First-principles data

compound; space group; functional; result
AgIn3Se5; P1; r²SCAN+rVV10; band centre from the valence band top (filled shells, Se 4p) -2.51 eV
RbDy2Ag3Te5; Cmcm; r²SCAN+rVV10; "band centre from the valence band top (filled shells, Te 5s) -11.20 eV; electrons per atom (filled shells, Te 5p) 4.7; band centre from the valence band top (filled shells, Te 5p) -2.62 eV"
K2TlCrI6; R-3; r²SCAN+U+rVV10; "band centre from the valence band top (filled shells, Cr 3d) -2.40 eV; electrons per atom (filled shells, I 5p) 5.4; band centre from the valence band top (filled shells, I 5p) -1.58 eV"
PuH2Cl6; C2/c; r²SCAN+rVV10; band centre from the valence band top (filled shells, Cl 3p) -1.73 eV
Bi4Cu4S9; Pnma; r2SCAN; band centre from the valence band top (filled shells, S 3p) -3.58 eV
EuCuScTe3; Cmcm; r²SCAN+rVV10; "band centre from the valence band top (filled shells, Sc 3d) -3.09 eV; electrons per atom (filled shells, Te 5s) 1.7; band centre from the valence band top (filled shells, Te 5s) -11.84 eV; electrons per atom (filled shells, Te 5p) 4.6; band centre from the valence band top (filled shells, Te 5p) -3.43 eV"
Li3RhNp2Se6; C2/m; r2SCAN; band centre from the valence band top (filled shells, Se 4p) -3.19 eV
Li5CeTe4; Immm; r²SCAN+rVV10; band centre from the valence band top (filled shells, Te 5p) -2.35 eV
ordered Mg0.5Cd0.5InCl3; P4mm; r²SCAN+rVV10; band centre from the valence band top (filled shells, Cl 3p) -2.17 eV
La2Se2S; Cmc21; r²SCAN+rVV10; band centre from the valence band top (filled shells, S 3p) -2.07 eV
Ag3Sc3ZrTe8; R-3m; r²SCAN+rVV10; "band centre from the valence band top (filled shells, Te 5s) -11.27 eV; electrons per atom (filled shells, Te 5p) 4.7; band centre from the valence band top (filled shells, Te 5p) -2.84 eV"
Cs2Cu2ThSe4; C2/m; r²SCAN+rVV10; "band centre from the valence band top (filled shells, Th 5f) -1.84 eV; electrons per atom (filled shells, Se 4p) 4.8; band centre from the valence band top (filled shells, Se 4p) -2.98 eV"
FrAgPaSe3; Cmcm; r²SCAN+rVV10; band centre from the valence band top (filled shells, Se 4p) -3.13 eV
SrLaAgSe3; Pnma; r²SCAN+rVV10; band centre from the valence band top (filled shells, Se 4p) -1.92 eV
CdSnGeBr6; P-31c; r²SCAN+rVV10; "band centre from the valence band top (filled shells, Ge 4s) -6.69 eV; electrons per atom (filled shells, Ge 4p) 1.6; electrons per atom (filled shells, Br 4p) 5.4; band centre from the valence band top (filled shells, Br 4p) -2.81 eV"
LaAg2Cl5; C2/c; r²SCAN+rVV10; band centre from the valence band top (filled shells, Cl 3p) -2.86 eV